DFT results

With r2SCAN+rVV10, we obtain for Cr on Bi's site in rhombohedral Bi2Se3 (R-3m) a unpaired electrons (charge 0) of 3 and a local moment on the Cr atom (charge 0, in its PAW sphere) of 2.86 μB.
With DFT (r2SCAN), we obtain for interstitial Fe in CuAu-ordered GaAlAs2 (P-4m2) (an ordered alloy) (remark: a lower state may be missing) a unpaired electrons (charge +2) of 4, a unpaired electrons (charge +1) of 3, a unpaired electrons (charge 0) of 2, a local moment on the Fe atom (charge +2, in its PAW sphere) of 3.13 μB, a local moment on the Fe atom (charge +1, in its PAW sphere) of 2.77 μB and a local moment on the Fe atom (charge 0, in its PAW sphere) of 2.20 μB.
Calculations on lead incorporated on the aluminum sublattice (Pb_Al) in Al2AsSb (P-4m2, no. 115) (an ordered alloy) with r2SCAN+rVV10 yield a unpaired electrons (charge +1) of 0.0, a unpaired electrons (charge 0) of 1 and a local moment on the Pb atom (charge 0, in its PAW sphere) of 0.08 μB.
Calculations on nitrogen at an interstitial site (N_i) in rhombohedral Bi2Te3 (R-3m, no. 166) with r2SCAN+rVV10 (remark: the spin is unsure; a lower state may be missing) yield a unpaired electrons (charge 0) of 1, a unpaired electrons (charge -1) of 0.0 and a local moment on the N atom (charge 0, in its PAW sphere) of 0.10 μB.
With DFT (r2SCAN), we obtain for palladium incorporated on the zinc sublattice (Pd_Zn) in magnesium zinc selenide (MgZn3Se4) (P-43m, no. 215) (an ordered alloy) (remark: the spin is unsure) a unpaired electrons (charge 0) of 2, a unpaired electrons (charge -1) of 1, a local moment on the Pd atom (charge 0, in its PAW sphere) of 0.93 μB and a local moment on the Pd atom (charge -1, in its PAW sphere) of 0.59 μB.
Calculations on iron at an interstitial site (Fe_i) in indium aluminum phosphide (InAl3P4) (P-43m, no. 215) (an ordered alloy) with DFT (r2SCAN) (remark: a lower state may be missing) yield a unpaired electrons (charge +3) of 5, a unpaired electrons (charge +2) of 4, a unpaired electrons (charge +1) of 3, a unpaired electrons (charge 0) of 2, a local moment on the Fe atom (charge +3, in its PAW sphere) of 3.33 μB and a local moment on the Fe atom (charge +2, in its PAW sphere) of 3.06 μB.
Calculations on silicon incorporated on the phosphorus sublattice (Si_P) in gallium aluminum phosphide (Ga3AlP4) (P-43m, no. 215) (an ordered alloy) with DFT (r2SCAN) yield a unpaired electrons (charge 0) of 1, a unpaired electrons (charge -1) of 0.0 and a local moment on the Si atom (charge 0, in its PAW sphere) of 0.14 μB.
Calculations on nickel at an interstitial site (Ni_i) in YAG (Al5O12Y3) (Ia-3d, no. 230) with DFT (r2SCAN) (remark: a lower state may be missing) yield a unpaired electrons (charge +4) of 0.0, a unpaired electrons (charge +2) of 2, a unpaired electrons (charge +1) of 1, a unpaired electrons (charge 0) of 0.0, a local moment on the Ni atom (charge +2, in its PAW sphere) of 1.58 μB and a local moment on the Ni atom (charge +1, in its PAW sphere) of 0.86 μB.
With r2SCAN+rVV10, we obtain for vanadium incorporated on the arsenic sublattice in α-As2Te3 (on the 4i site with 6 Te neighbours at a mean 2.87 Å) a unpaired electrons (charge 0) of 2, a unpaired electrons (charge -1) of 3, a local moment on the V atom (charge 0, in its PAW sphere) of 1.96 μB and a local moment on the V atom (charge -1, in its PAW sphere) of 2.38 μB.
Calculations on titanium incorporated on the germanium sublattice (Ti_Ge) in Ge4SSe3 (P-1, no. 2) (an ordered alloy, on the 2i site with 1 S + 2 Se neighbours at a mean 2.53 Å) with r2SCAN+rVV10 (remark: the spin is unsure) yield a unpaired electrons (charge +1) of 1, a unpaired electrons (charge 0) of 2, a unpaired electrons (charge -1) of 3, a local moment on the Ti atom (charge +1, in its PAW sphere) of 0.91 μB, a local moment on the Ti atom (charge 0, in its PAW sphere) of 1.43 μB and a local moment on the Ti atom (charge -1, in its PAW sphere) of 1.59 μB.
With r2SCAN+rVV10, we obtain for vanadium incorporated on the gallium sublattice in cubic GaSb a unpaired electrons (charge 0) of 2, a unpaired electrons (charge -1) of 3, a local moment on the V atom (charge 0, in its PAW sphere) of 2.14 μB and a local moment on the V atom (charge -1, in its PAW sphere) of 2.42 μB.